Calculated properties

Crystal & Space group & Case & Functional & Remark & Result \\
\hline
Rb$_{2}$NaLiTe$_{2}$ & No. 115 & point defect Vac$_{\mathrm{Li}}^{0}$, relative to the pure elements, supercell of 24 atoms & DFT (LDA) & doubtful: it includes the strain energy of another functional's geometry & ΔE$_{f}$ 2.6 eV \\
Zr$_{2}$NiZn$_{3}$ & No. 194 & - & AM05 & doubtful: it includes the strain energy of another functional's geometry & formation energy per atom -0.4 eV per atom \\
Zn$_{3}$Cd$_{3}$B$_{2}$P$_{2}$O$_{14}$ & No. 1 & - & DFT (r2SCAN) & - & electron effective mass 0.43 m_0 \\
Ir$_{3}$Pt & No. 166 & (11$\bar{2}$0) face, 5.5 Å thick film & hybrid DFT (HSE06) & - & DOS near E$_{F}$ (about ±0.2 eV) 1.006 states/eV per atom \\
Ti2TlC & P63/mmc & B substituting for C, 1 in 8 & DFT (PBEsol) & - & ΔE$_{sub}$ 1.3 eV \\
Ag4Al3 & Immm & neutral N interstitial, 35-atom cell & DFT (PBEsol) & - & DOS near E$_{F}$ (about ±0.4 eV) 0.276 states/eV per atom \\
Pt2CuAl2 & P4/mbm & - & DFT (r2SCAN) & - & DOS near E$_{F}$ (about ±0.4 eV) 0.228 states/eV per atom \\
Sr2Sb2O2Se3 & C2/m & - & OFR2 & - & hole eff. mass (directional harmonic avg.) 0.334 m_0 \\
AlB$_{2}$N$_{3}$ & No. 6 & point defect Vac$_{\mathrm{N}}^{0}$ (site 2 of 6), relative to the pure elements, supercell of 48 atoms & SevenNet-0 (machine-learned potential) & - & ΔE$_{f}$ 3.8 eV \\
Ag8In2Ga & C2/m & - & DFT (r2SCAN) & - & V/N 18 Å3/atom \\
Rb4AlIn2GaAs4O2 & P1 & - & DFT (PBEsol) & doubtful & hole eff. mass (directional harmonic avg.) 0.355 m_0 \\
RbNiBr$_{3}$ & No. 194 & - & DD-PBE0 & not the ground state & calculated width of the largest electronic gap close to E$_{F}$ 3.758 eV; calculated HOMO-LUMO gap 3.758 eV; maximum atom-resolved spin moment 1.592 Bohr magnetons \\
ZnCdSnGeAs$_{4}$ & No. 1 & - & DFT (PBEsol) & - & formation energy per atom -0.1 eV per atom \\
MoTiBa$_{2}$O$_{6}$ & I4/mmm & - & PBEsol+DMFT & - & highest long-lived on-site d-electron moment in the paramagnetic (PM) phase 1.347 Bohr magnetons; highest instantaneous on-site magnetic moment of the d electrons 1.995 Bohr magnetons \\
Al$_{3}$GaSe$_{2}$S$_{2}$ & No. 8 & - & rev-vdW-DF2 & - & calculated E$_{gap}$ 1.5 eV \\
Lu$_{2}$Hf$_{4}$C$_{3}$N$_{3}$ & No. 10 & - & DFT (r2SCAN) & - & V/N 13 Å3/atom \\
2H-MoTe$_{2}$ & No. 194 & point defect Sn$_{\mathrm{Mo}}$, 1-in-8 replacement & BEEF-vdW & doubtful & net magnetic moment of the simulation cell (spin only) 0.401 Bohr magnetons; maximum atom-resolved spin moment 0.103 Bohr magnetons \\
Pb$_{4}$SnS$_{4}$Se & No. 12 & point defect Sn$_{\mathrm{Pb}}^{0}$ (next to 6 S), relative to the pure elements, supercell of 30 atoms & DFT (LDA) & doubtful: it includes the strain energy of another functional's geometry & ΔE$_{f}$ 0.3 eV \\
Sc$_{3}$Al$_{3}$N$_{2}$O$_{6}$ & No. 12 & point defect Mn$_{\mathrm{Sc}}$ (4-fold site), 1-in-6 replacement & r²SCANh & - & calculated width of the largest electronic gap close to E$_{F}$ 1.957 eV; calculated HOMO-LUMO gap 1.674 eV; net magnetic moment of the simulation cell (spin only) 4 Bohr magnetons; maximum atom-resolved spin moment 3.883 Bohr magnetons \\
PbHfO$_{3}$ & No. 148 & (11$\bar{2}$0) face, 11.0 Å thick film & DFT (r2SCAN) & - & electron affinity 2.4 eV \\
HfAlC$_{2}$ & No. 123 & (110) face, 9.0 Å thick film & DFT (r2SCAN) & - & average distance from each atom to its closest neighbor 2.177 Å; distance between the top and bottom atomic planes of the slab 6.836 Å; smallest interatomic separation 2.066 Å \\
Cr2AgS4 & I41/amd & neutral S-on-Cr antisite, 28-atom cell, from the pure elements & SevenNet-0 (machine-learned potential) & - & ΔE$_{f}$ 3.4 eV \\
Pb$_{7}$SnS$_{6}$Se$_{2}$ & No. 2 & point defect Ge$_{\mathrm{Pb}}$ (next to 5 S and 1 Se), 1-in-14 replacement & SevenNet-0 (machine-learned potential) & - & ΔE$_{sub}$ 0.7 eV \\
Cu$_{4}$C$_{4}$N$_{4}$Se$_{3}$S & No. 8 & - & hybrid DFT (HSE06) & - & calculated E$_{gap}$ 3.1 eV \\
Nb$_{7}$Rh$_{6}$ & No. 166 & (10$\bar{1}$1) face, 8.9 Å thick film & hybrid DFT (HSE06) & - & DOS near E$_{F}$ (about ±0.2 eV) 0.856 states/eV per atom \\
Mg$_{2}$B & No. 164 & - & rSCAN & - & DOS near E$_{F}$ (about ±0.4 eV) 0.268 states/eV per atom \\
Ru$_{3}$Ir$_{2}$Cu$_{2}$Al$_{3}$ & No. 2 & point defect Vac$_{\mathrm{Ru}}^{0}$ (14-fold site), 30 atoms/cell & DFT (r2SCAN) & - & largest host-atom relaxation distance 0.173 Å \\
6R-TaS$_{2}$ & - & - & TM & - & DOS near E$_{F}$ (about ±0.4 eV) 0.514 states/eV per atom \\
Ba$_{2}$SrZn & No. 99 & - & MACE-MPA-0 (machine-learned potential) & - & c$_{44}$ 9.51 GPa; Poisson's ratio (Voigt–Reuss–Hill average) 0.282; polycrystalline P-wave velocity 2.445 km s⁻¹; v$_{t}$ (polycrystal) 1.348 km s⁻¹; elastic-constant Debye temperature T$_{D}$ 125.0 K \\
MoSi2-type OsAl$_{2}$ & - & (001) face, 12.4 Å thick film & DFT (PBEsol) & - & calculated E$_{gap}$ 0.0 eV \\
Ag$_{4}$Zn$_{5}$ & No. 139 & - & AM05 & - & DOS near E$_{F}$ (about ±0.4 eV) 0.235 states/eV per atom \\
Cd$_{5}$S$_{4}$Se & No. 82 & - & SevenNet-0+D3(BJ) (machine-learned potential) & - & K$_{0}$ 56 GPa \\